Crystal & Space group & Method & Result \\
\hline
BaGaMg$_{2}$Si & I4mm & DFT-r2SCAN & elastic constant (C11) 90.5 GPa; elastic constant (C12) 27.3 GPa; elastic constant (C13) 27.6 GPa; elastic constant (C33) 81.0 GPa; elastic constant (C44) 49.7 GPa; elastic constant (C66) 37.6 GPa \\
CuPd$_{2}$Y$_{2}$ & Immm & DFT-r2SCAN & elastic constant (C44) 13.2 GPa; elastic constant (C55) 15.2 GPa; elastic constant (C66) 44.9 GPa \\
vanadyl molybdate (VMoO$_{5}$) & Cm & r2SCAN+U+rVV10 & elastic constant (C11) 254 GPa; elastic constant (C12) 96.2 GPa; elastic constant (C13) 81.7 GPa; elastic constant (C22) 268 GPa; elastic constant (C23) 59.9 GPa; elastic constant (C33) 83.0 GPa \\
AlAu$_{4}$Ti & Cmmm & DFT-r2SCAN & elastic constant (C11) 268 GPa; elastic constant (C12) 135 GPa; elastic constant (C13) 75.5 GPa; elastic constant (C22) 251 GPa; elastic constant (C23) 137 GPa; elastic constant (C33) 267 GPa \\